Computed values

crystal	case	functional	remark	result
reaction Ru(CH2CHCHCH2)(PhEt)* → Ru(CH2CHCHCH2)* + PhEt* on Ru(0001) precovered with 7.5 H per nm²	1.59 nm² cell, PhEt: ethylbenzene	r2SCAN+rVV10//rev-vdW-DF2	the same calculation in rev-vdW-DF2 missed its lab check on clean surfaces' barriers; the barrier may be far too high, as the path may not begin at the reactant's lowest pose	forward activation barrier from the adsorbed reactant 0.41 eV; TS energy vs. gas-phase reactant -3.21 eV; ETS(covered) − ETS(clean), both relative to the gas phase 0.60 eV
H atom transfer from adsorbed SiHBr to the Si-terminated NbSi2(10-12) surface, leaving SiBr*	-	rev-vdW-DF2	this method missed its lab check	forward activation barrier from the adsorbed reactant 0.02 eV
SiHI2* → SiI2* + H* on Co/Si-terminated CoSi(100)	-	rev-vdW-DF2	this method missed its lab check	forward activation barrier from the adsorbed reactant 0.02 eV
dissociation of SiI2N(C(CH3)(NCH3))(CH3)* into SiIN(C(CH3)(NCH3))(CH3)* and I* on Ni-terminated δ-Ni2Si(100) (cell axes b < a < c)	-	rev-vdW-DF2	this method missed its lab check	forward activation barrier from the adsorbed reactant 0.06 eV
splitting of surface-bound Ta(HI)(NH)I into surface-bound Ta(NH)I and HI on the nitrogen-terminated (10-11) face of the epsilon phase of TaN	-	optB88-vdW//rev-vdW-DF2	the same calculation in rev-vdW-DF2 missed its lab check	forward activation barrier from the adsorbed reactant 0.12 eV
dissociation step *CNH → *NH + *C on the Si-terminated (111) facet of CoSi2	-	rev-vdW-DF2	this method missed its lab check; the surface itself rearranges	forward activation barrier from the adsorbed reactant 1.59 eV
elementary step chain-C6* → CCCCC* + C* on Mo3Si(110) (Si termination)	chain-C6: a chain of bare carbon atoms	rev-vdW-DF2	this method missed its lab check	forward activation barrier from the adsorbed reactant 1.03 eV
the reaction AlH2I* → AlHI* + H* on Al-terminated Al3Ta(110)	-	rev-vdW-DF2	this method missed its lab check; the top lies below the separated reactants or products	forward activation barrier from the adsorbed reactant 0.53 eV; TS energy vs. gas-phase reactant -1.75 eV